Calculated properties

Calculations on the (v_N + Mn_Ga) complex in wurtzite GaN (charge +1, spin 2, about Cs symmetry, nucleus: Mn with 3 N at 1.92 to 1.93 Å, part of the defect and with the most spin) with HSE06 hybrid DFT (remark: not checked against measurements; the sign means little, as η is near 1) yield a ⁵⁵Mn NQCC (eQV_zz/h) of -68.7 MHz and a η_EFG of 0.91. Calculations on the Mn_Sn defect in tetragonal rutile SnO2 (charge -1, spin 2, about C2h symmetry, nucleus: Mn with 6 O at 1.95 to 2.12 Å, part of the defect and with the most spin) with DD-PBE0 on HSE06 geometries (remark: not checked against measurements) yield a ⁵⁵Mn NQCC (eQV_zz/h) of 66.8 MHz. With DD-PBE0 on HSE06 geometries, we obtain for the Mn_Zn defect in zincite (ZnO) (charge 0, spin 5/2, about C3v symmetry, nucleus: Mn with 4 O at 2.03 to 2.04 Å, part of the defect and with the most spin) (remark: not checked against measurements) a ⁵⁵Mn NQCC (eQV_zz/h) of 4.36 MHz.